Computed values

Li2CdGeTe4 (I-4) was studied in TASK, where its calculated excess of the least direct gap over the band gap in TASK equals 0.25 eV. MgCrO4 (Cmcm) was studied in TASK, where its calculated excess of the least direct gap over the band gap in TASK equals 0.10 eV. Within TASK, WPO₄N (Cmc2₁) is found to have a calculated excess of the least direct gap over the band gap in TASK of 0.00 eV. Within TASK, CaCrO4 (I41/amd) is found to have a calculated excess of the least direct gap over the band gap in TASK of 0.00 eV.